{"formula": "gas-phase electron-impact dissociative ionization e + SO2Cl2 → SOCl2⁺ + O + 2e", "xc": "CCSD(T)//ωB97X-D3(BJ)", "remark": "not checked against measurements", "thermodynamic threshold energy at 0 K [eV]": 14.76}